Crystal	Space group	System	Method	Remark	Result
AlN3Sc2	Immm	Pb_Sc center, 1/10 substitution	r²SCAN	doubtful: it includes the strain energy of another functional's geometry	substitution energy 8.12 eV
thallium arsenic selenide (Tl3AsSe3)	R3m	neutral v_As center, 28-atom supercell, elemental reference states	PBE	-	defect formation energy 1.53 eV